Computed values

Calculations on Ni(i) in m-HfO2 (spin state with total moment 1 μB for defect charge -1 and 0 μB for defect charge -2) with r²SCAN (remark: one charge is never the lowest (negative U); from an extrapolated curve; such values missed their lab check) yield a Franck–Condon relaxation energy in charge state -2 after a vertical transition from charge state -1 of 1.06 eV.
Calculations on a Cl atom (bonded to 4 Cu of the surface) of reacted SiCl4 (split into Cl3Si (on Cu) and Cl (on Cu)) on adsorbate-free Cu(100) (surface coverage 0.99 nm⁻²) with r²SCAN on r²SCAN+rVV10 geometries (remark: other products may be lower) yield a Q_Bader of Cl (ground state) of -0.56 e, an atoms-in-molecules (AIM) charge on Cl with the core vacancy present and its charge counted of -0.04 e and a ΔN_Bader of the adsorbate (core-hole state minus ground state, overestimates charge transfer) of 0.55.
Calculations on dissociation of adsorbed Si2H6 into 2 adsorbed SiH3 on the Si-terminated TaSi2(10-12) surface precovered with 9.2 Cl per nm² (periodic surface cell of 1.53 square nanometres) with RPBE//rev-vdW-DF2 (remark: the layer has a lower arrangement that the search missed; the surface itself rearranges; counts from the reactant's rearranged layer; the top may be too high, as its layer is in a higher form than the reactant's; may include a further rebuilding of the surface; the layer is metastable; only an estimate, as no saddle converged) yield a transition-state energy relative to the gas-phase reactant of 3.91 eV.
With HSE, we obtain for an adatom of Ni on free-standing monolayer GaTe (remark: the same atoms are lower as another defect; such sites, shapes and spins missed their lab check) a total spin moment, charge state +1 of 1 μ_B, a nearest-neighbor distance of the Ni atom (to Ga) in the +1 charge state of 2.42 Å, a height of the Ni atom above the outermost atomic plane (q = +1) of 0.96 Å, a QB(Ni) at q = +1 of 0.30 e, a total spin moment, charge state 0 of 0.0 μ_B and a nearest-neighbor distance of the Ni atom (to Ga) in the 0 charge state of 2.14 Å.
Calculations on Ni on Ti's site in rutile TiO2 (P42/mnm) (charge +1, spin 1/2, about C1 symmetry, nucleus: Ni with 6 O at 1.85 to 1.89 Å, part of the defect, 1.85 Å from the atom with the most spin) with r²SCAN on HSE06 geometries (remark: this charge is never the stable one; the ground state is unsure) yield a net spin within the atom's Voronoi cell of 0.018 electrons.
With r²SCAN+rVV10, we obtain for the reaction SiH3Cl(g) → SiH2Cl* + H* (dissociative adsorption) at facing atoms of two dimer rows (bare Si and bare Si) on clean Si(001)-2×1 (2.36 nm² cell) (remark: this method missed its lab check on barriers) an Ea (from the adsorbed state) of 0.10 eV and an overall barrier height, max(Ej − Ei) over all states i and later states j of 0.10 eV.
With LAK on r²SCAN geometries, we obtain for a Ga atom (bonded to 5 O at 1.87 to 2.07 Å) in In-Ga-Zn oxide (amorphous, 1:3:2 metal atomic ratio) (no defects, quench #8) (remark: such values missed their lab check; a learned potential made the glass) a ⁷¹Ga quadrupole coupling constant (C_Q) of 11.4 MHz.
With PBEsol on r²SCAN geometries, we obtain for vacancy-assisted Co migration in Mo3Si (Pm-3n) (substitutional on the Mo site, paired with V_Mo) (remark: the same calculation in r2SCAN missed its lab check; an upper bound) a Q at fixed vacancy concentration of 1.84 eV.
With r²SCAN, we obtain for an O atom (bonded to 1 In and 3 Ga; 2.52 Å from the defect) at an O vacancy holding one H (charge +1; as H on metal; the missing O was bonded to 1 In and 2 Ga; nearest metals Ga at 1.9 Å, In at 2.3 Å, Ga at 2.5 Å, Ga at 2.8 Å and Ga at 3.5 Å) in amorphous ternary oxide containing indium and gallium in a mole ratio of 1 to 2 (remark: such values missed their lab check; a learned potential made the glass) a ¹⁷O quadrupolar coupling constant C_Q of 1.88 MHz and an EFG asymmetry parameter η of 0.61.
With DD-r²SCAN, we obtain for S(O)–Cu(i) in quartz (SiO2) (P3221) (energetically preferred configuration in each charge state) (remark: not checked against measurements) a lowest principal value of the defect elastic dipole, q = +1, Fermi energy at the valence-band maximum (expansion positive) of 2.1 eV, a middle principal elastic dipole moment at charge +1, Fermi level at VBM (sign convention: positive expands the crystal) of 6.4 eV and a largest principal value of the elastic dipole tensor in charge state +1 with the Fermi level at the VBM (positive for lattice expansion) of 11.1 eV.
Calculations on the pre-reaction complex of the gas-phase ligand exchange NbH3Cl2 + BH3 → NbH4Cl + BH2Cl (spin singlet) with r²SCAN-D4//ωB97X-D3(BJ) (remark: not checked against measurements) yield an enthalpy change from the free reactants at 298 K of -188.6 kJ/mol.
With r²SCAN, we obtain for Br(i) in TiSi (Pnma) (lowest-energy site, Br kicks out Si and occupies its site, Br coordinated by 5 Ti and 2 Si, host Si displaced off-lattice) a Br vibrational energy ħω (lowest of three modes, frozen host lattice) of 23 meV, a ħω_2 of Br in the frozen host (ω1 ≤ ω2 ≤ ω3) of 25 meV and an energy of the highest of the three local vibrational modes of Br in a frozen host lattice of 31 meV.
Calculations on the first-order saddle point on the gas-phase ligand-exchange pathway from ReF6 + SiCl4 to ReClF5 + SiCl3F (on the doublet potential energy surface) with ωB97X-D3(BJ) yield a magnitude of the imaginary vibrational frequency of 70 cm-1, a net Hirshfeld charge on the first reactant moiety of -0.05 e and a sum of atomic spin populations over the first reactant of 0.99.
With rev-vdW-DF2, we obtain for the band of the Ga-O stretch of O bonded to Ga and Si (mixed with the antisymmetric Si-Cl stretch of Cl bonded to Si; the lower in wavenumber of 2 such; one mode per cell) at the reacting site after the step O-H* + O-Si(SiCl3)Cl2* → (O)2Si(SiCl3)Cl* + HCl (earlier: Si2Cl6 binds at O-H and loses Cl as HCl; SiCl3 = trichlorosilyl) on a-InGaZnO4 surface at a coverage of 6.9 OH/nm² (slab model with a cell area of 1.2 nm²) (remark: not checked against measurements; one small patch, and a learned potential made the glass; the product may have lower forms) an absolute IR intensity A per cell (E-field perpendicular to the surface) of 14 km/mol.
With rev-vdW-DF2, we obtain for the dissociation of adsorbed SiH2I2 into adsorbed SiHI2 and H on the Ni-covered, Si-terminated NiSi2(111) surface (15.6 Ni nm⁻²) (periodic surface cell of 1.15 square nanometres) (remark: not checked against measurements; an adsorbed state may be short-lived; it may split as it lands) a reaction energy relative to isolated adsorbed species, without coadsorbate interactions of 0.03 eV.
With r²SCAN on r²SCAN+rVV10 geometries, we obtain for the adsorbed product of the step ZnEt2 → ZnEt* + Et* on adsorbate-free Ni(111) (surface coverage 1.20 nm⁻²) (remark: the product may have lower forms) a work function of the adsorbate-covered surface of 4.39 eV.